the gas-phase insertion HfI4 + SiCl2 → Hf(SiCl2I)I3
functional: r2SCAN-D4//ωB97X-D3(BJ)
remark: the same calculation in ωB97M-V missed its lab check on transition metals' reaction enthalpies; the bond is only partly broken in the product
reaction enthalpy at 298 K: -65.7 kJ/mol